Calculated properties

hydroxylated (101) face of α-cristobalite (SiO$_2$) bearing 4.9 Q³ silanols per nm², etch step (*O)2SiF2 + COF2(g) → (*O)SiF3 + *OCOF (COF2 breaking the Si-O back bond; once the site has reacted with 1 HF), simulation box with 1.63 nm² in-plane area; r2SCAN+rVV10; highest occupied level of the slab relative to the vacuum level before reaction -8.20 eV; slab LUMO energy vs. vacuum before the reaction step -1.59 eV; transition-state shift in the cell's outward dipole moment, referenced to the surface before the step -0.02 e Å